I atom loss from gaseous BH2I to form BH2
functional: CCSD(T)//ωB97X-D3(BJ)
remark: not checked against measurements
bond dissociation energy (BDE) at 0 K: 3.65 eV